DFT results

- Cu5Mn [P2/m], +0.75% uniaxial strain along [001]: PBE distance from copper to the furthest atom in its first coordination sphere 2.629 angstrom, mean transverse normal strain -0.195 %
- Cu2FeS4Sn [Fmm2], +4.5% biaxial strain in the (100) plane: LDA distance from copper to the furthest atom in its first coordination sphere 2.294 angstrom, strain perpendicular to the (100) plane -4.541 %
- CuOSY [Pmm2], at 5 GPa: PBEsol distance from copper to the furthest atom in its first coordination sphere 2.298 angstrom, volumetric change -4.628 %
- Ba2LaCu3O7 [Pmmm], +3% biaxial strain in the (001) plane: PBEsol distance from copper to the furthest atom in its first coordination sphere 2.073 angstrom, strain perpendicular to the (001) plane -2.345 %
- Cu2O3Sr [Cmmm], -2% biaxial strain in the (001) plane: PBE distance from copper to the furthest atom in its first coordination sphere 1.951 angstrom
- Ag2CuSn [Pmm2], +1% uniaxial strain along [010]: PBEsol distance from copper to the furthest atom in its first coordination sphere 2.975 angstrom, mean transverse normal strain -0.365 %
- Cu7Ni [C2/m], -1.2% biaxial strain in the (001) plane: PBEsol distance from copper to the furthest atom in its first coordination sphere 2.537 angstrom, strain perpendicular to the (001) plane 0.854 %
- Cu2S3Sn [Cc], +2% biaxial strain in the (001) plane: PBEsol distance from copper to the furthest atom in its first coordination sphere 2.325 angstrom, strain perpendicular to the (001) plane -1.571 %
- CuPdSn8 [C222], +1.2% uniaxial strain along [100]: PBE distance from copper to the furthest atom in its first coordination sphere 2.831 angstrom, mean transverse normal strain -0.464 %
- CoCu4NiSn2 [Amm2], +2.4% uniaxial strain along [001]: PBE distance from copper to the furthest atom in its first coordination sphere 2.947 angstrom, mean transverse normal strain -0.745 %
- CuO3Si [Pmn21], at 2 GPa: PBE+D3(BJ) distance from copper to the furthest atom in its first coordination sphere 1.857 angstrom, volumetric change -5.298 %
- CuO4Zn3 [C2/m], -1.5% biaxial strain in the (001) plane: LDA distance from copper to the furthest atom in its first coordination sphere 1.964 angstrom, strain perpendicular to the (001) plane 1.750 %